Al2ZnPdSc4 in No. 166, neutral Zn-on-Sc antisite (Zn_Sc) (next to 4 Al, 1 Pd and 3 Zn), vs. pure elements, 32 atoms/cell by HSE (remark: doubtful: it includes the strain energy of another functional's geometry) → formation enthalpy 0.91 eV
ZnFeLa2O6 in No. 148, neutral Fe-on-La antisite (Fe_La), vs. pure elements, 40 atoms/cell by GGA-PBEsol (remark: doubtful) → formation enthalpy 7.43 eV
Al3V2 in No. 12, neutral Al-on-vanadium antisite (Al_V), 30-atom supercell, V-rich conditions by HSE (remark: doubtful: it includes the strain energy of another functional's geometry) → formation enthalpy 1.47 eV
Ru3TaB in No. 221, neutral B vacancy (V_B), vs. pure elements, 35 atoms/cell by HSE (remark: doubtful: it includes the strain energy of another functional's geometry) → formation enthalpy 0.42 eV
PdRh3Y4 in No. 123, neutral Rh vacancy (V_Rh) (site 2 of 3), vs. pure elements, 32 atoms/cell by r²SCAN+SOC (remark: doubtful: it includes the strain energy of another functional's geometry) → formation enthalpy 1.82 eV
AuPd5 in No. 12, neutral Pd vacancy (V_Pd) (site 3 of 3), 36-atom supercell, Au-rich conditions by HSE (remark: doubtful: it includes the strain energy of another functional's geometry) → formation enthalpy 1.10 eV
InAu2Sr in No. 194, neutral In-on-Au antisite (In_Au), vs. pure elements, 32 atoms/cell by PET-OMAD-S (machine-learned potential) → formation enthalpy 0.44 eV
AlNaSe2 in No. 12, neutral Se vacancy (V_Se) (3-fold site), vs. pure elements, 32 atoms/cell by HSE → formation enthalpy 3.55 eV
PtCu2Al2 in P3m1, neutral Pt vacancy, 30-atom cell, from the pure elements by HSE (remark: doubtful: it includes the strain energy of another functional's geometry) → formation enthalpy 3.17 eV
In2CdS2Se2 in No. 5, neutral In vacancy (V_In) (site 1 of 2), vs. pure elements, 35 atoms/cell by HSE (remark: doubtful: it includes the strain energy of another functional's geometry) → formation enthalpy 5.65 eV
CuFr2F6 in No. 225, neutral O in an interstitial position (O_i), vs. pure elements, 36 atoms/cell by r²SCAN+rVV10 (remark: doubtful: the cells may differ in a second way, such as a distortion that only some of them made, so their differences needn't come from the stated change) → formation enthalpy 2.01 eV
Sn2CdMg3O8 in No. 12, neutral O vacancy (V_O) (next to 1 Cd, 1 Mg and 2 Sn), vs. pure elements, 28 atoms/cell by GGA-PBEsol → formation enthalpy 4.32 eV